Simulation summary

orthorhombic RhSi (space group Pnma, #62), vacancy-assisted Zr migration, Rh-site species + V_Rh pair, cell setting with b < a < c
functional: r²SCAN
QB(Zr, TS) from Bader charge analysis: 1.56 e
local magnetic moment on Zr in the transition state: 0 μB
saddle-point relaxation volume: 8.8 Å3
shortest Zr-Si interatomic distance at the saddle point: 2.57 Å
shortest Zr-Rh interatomic distance at the saddle point: 2.78 Å

hydroxylated (0001) slab of hexagonal La2O3 (OH coverage: 10.0 nm⁻²), Zr atom (in C4H12N2Zr; bonded to 2 N, and to 3 O of the surface) of the adsorbed product of the step O-H* + O-Zr(NMe2)3* → (O)2Zr(NMe2)2* + HNMe2 (earlier: Zr(NMe2)4 binds at O-H and loses NMe2 as HNMe2), 0.83 nm⁻² coverage
functional: r2SCAN on r2SCAN+rVV10 geometries
remark: one of several forms of this termination; the surface is metastable, as it has a lower form; the product may have lower forms
ground-state Bader charge of Zr: 2.47 e

ordered Hf0.5Zr0.5O2 (space group Pc, #7), Al_Zr–Ti_Hf, ferroelectric orthorhombic phase with alternating (001) planes of Hf and Zr, q = -1
functional: r²SCAN
Bader charge of one Zr atom 2.9 Å from the defect center: 2.67 e
Bader charge of one Hf atom 3.0 Å from the defect center: 2.66 e
Bader charge of one O atom 3.0 Å from the defect center: -1.30 e
Bader charge of one O atom 3.2 Å from the defect center: -1.30 e
Bader charge of one O atom 3.4 Å from the defect center: -1.39 e
Bader charge of one O atom 3.7 Å from the defect center: -1.41 e

hydroxylated (-111) facet of m-ZrO2 bearing 2.3 terminal and 2.3 bridging OH groups plus 2.3 adsorbed H2O per nm², surface Zr atom (bonded to 6 O and H; 2.0 Å below the adsorbate-free surface's top heavy atom) beside the adsorbed product of the step O-H* + SiH3(NiPr2) → O-SiH3* + HNiPr2, 0.75 nm⁻² coverage
functional: r2SCAN on r2SCAN+rVV10 geometries
remark: the product may have lower forms
ground-state Bader charge of Zr: 2.65 e
Bader charge on Zr in the core-hole state, including the charge of the hole: 2.69 e

dried amorphous SiO2, with strained, exposed Si and 1.4 free OH per nm², Zr atom (bonded to 4 N, and to O of the surface) of intact adsorbed Zr(NMe2)4, coverage 0.69 per nm²
functional: r2SCAN on r2SCAN+rVV10 geometries
remark: one small patch, and a learned potential made the glass; the surface is metastable, as it has a lower form
ground-state Bader charge of Zr: 2.38 e
Bader charge on Zr in the core-hole state, including the charge of the hole: 2.29 e
increase in the adsorbate's Bader electron population with the core hole (an overestimate of the charge transfer): 0.23